Simulation summary

* gas-phase encounter complex of HfCl4 and Si(OCH3)(OSiH3)3 leading to Hf(CH3O)Cl3 and SiCl(OSiH3)3, singlet; second reactant: a molecular model of a methoxy group; surface modeled: silica: ωB97X-D3(BJ) entropy relative to the separated reactants at 298 K and 1 bar -218.3 J/(mol K), additional inter-reactant Hf–O bond distance 2.33 Å, Mayer bond order of the additional Hf–O bond between the two reactants 0.28, Hirshfeld group charge Q of the atoms originating from the first reactant -0.28 e